Computed values

Mn2HfWO8(0 1 0) surface in Cmmm, slab thickness = 3.5 Å
functional: HSE06 hybrid DFT
remark: not the ground state
surface energy: 0.42 J/m2

Fe2CoNi in R3m, (11-20) surface, 6.2 Å film
functional: EAM (force field)
remark: doubtful: the cells may differ in a second way, such as a distortion that only some of them made, so their differences needn't come from the stated change
surface energy: 1.92 J/m2

TiVMo2N4 in P-6m2, (11-20) surface, 7.0 Å film
functional: r²SCAN+SOC
surface energy: 2.80 J/m2

TiNiAl6(0 1 0) surface in C2/m, slab thickness = 9.8 Å
functional: PET-OMat-S (machine-learned potential)
surface energy: 1.24 J/m2

CuInGa3(1 0 0) surface in P2_1/m, slab thickness = 11.9 Å
functional: HSE06 hybrid DFT
remark: doubtful: it includes the strain energy of another functional's geometry
surface energy: 0.63 J/m2

Y5Ir4In(1 1 0) surface in P4/mmm, slab thickness = 4.7 Å
functional: r2SCAN meta-GGA
surface energy: 1.15 J/m2

Y2CS(11-20) surface in P6_3/mmc, slab thickness = 5.5 Å
functional: DFT-LDA
remark: doubtful: it includes the strain energy of another functional's geometry
surface energy: 1.90 J/m2

Ca5Pd2(0 0 1) surface in C2/c, slab thickness = 7.6 Å
functional: DFT-LDA
remark: doubtful: it includes the strain energy of another functional's geometry
surface energy: 0.80 J/m2

KAuS3(0 0 1) surface in C2/c, slab thickness = 13.8 Å
functional: WC
remark: doubtful: it includes the strain energy of another functional's geometry
surface energy: 0.07 J/m2

Cd2ZnSSe2 in P3m1, (11-20) surface, 10.3 Å film
functional: optPBE-vdW
remark: doubtful: it includes the strain energy of another functional's geometry
surface energy: 0.42 J/m2

RhPd8 in I4/mmm, (110) surface, 5.8 Å film
functional: SevenNet-l3i5 (machine-learned potential)
surface energy: 1.08 J/m2

Ni5Al(10-10) surface in P-62m, slab thickness = 7.4 Å
functional: DFT (PBEsol)
surface energy: 2.79 J/m2

MgLa2SnO6(11-20) surface in R-3, slab thickness = 5.7 Å
functional: HSE06 hybrid DFT
surface energy: 1.02 J/m2

Ta6Al7(10-11) surface in R-3m, slab thickness = 8.7 Å
functional: HSE06 hybrid DFT
remark: doubtful: it includes the strain energy of another functional's geometry
surface energy: 2.13 J/m2

MnPt3(0001) surface in P6_3/mmc, slab thickness = 4.5 Å
functional: DFT (PBEsol)
surface energy: 1.82 J/m2

MnP-type RhSb(0 0 1) surface, slab thickness = 15.8 Å
functional: DFT (PBEsol)
surface energy: 1.16 J/m2

V4Cr3(0 1 0) surface in Cm, slab thickness = 4.3 Å
functional: DFT (PBEsol)
surface energy: 3.40 J/m2

Cs3IrF6(0 1 0) surface in C2/m, slab thickness = 9.6 Å
functional: HSE06 hybrid DFT
surface energy: 0.29 J/m2

KLiZnO2 in C2/m, (100) surface, 9.3 Å film
functional: HSE06 hybrid DFT
surface energy: 0.58 J/m2

Zr3IrNi2Zn3(10-10) surface in P-62m, slab thickness = 6.1 Å
functional: r2SCAN meta-GGA
surface energy: 2.17 J/m2

Sc3ZnGa3Ge2(10-10) surface in P-62m, slab thickness = 17.6 Å
functional: PET-OMat-S (machine-learned potential)
surface energy: 0.90 J/m2

YScCSe(11-20) surface in R3m, slab thickness = 7.1 Å
functional: HSE06 hybrid DFT
surface energy: 1.27 J/m2

Nb2Se(1 0 0) surface in C2/m, slab thickness = 13.9 Å
functional: DFT (PBEsol)
surface energy: 1.07 J/m2

RbSnInCl6 in P312, (11-20) surface, 7.0 Å film
functional: MS1
remark: doubtful: it includes the strain energy of another functional's geometry
surface energy: 0.05 J/m2